Computed values

According to r²SCAN, macedonite (lead titanate) has a magnetization M of 0.00 μB per atom. At the r2SCAN+rVV10 level, GeSb₂Se₃S [R3m] shows a magnetization M of 0.00 μB per atom. According to GGA-PBE, TlLi₃Se [I4/mmm] has a magnetization M of 0.00 μB per atom. At the r²SCAN level, WCa₂O₂N₂ [Imma] shows a magnetization M of 0.00 μB per atom. At the r²SCAN level, Al₂DyLaO₆ [R32] (remark: 4f moments left out) shows a magnetization M of 0.00 μB per atom. According to r²SCAN, cubic AlLiK₂H₆ has a magnetization M of 0.00 μB per atom. According to r²SCAN, Al₅Li₂H [I-4m2] has a magnetization M of 0.00 μB per atom. According to r²SCAN, Au₃RbSe₂ [P-3m1] has a magnetization M of 0.00 μB per atom.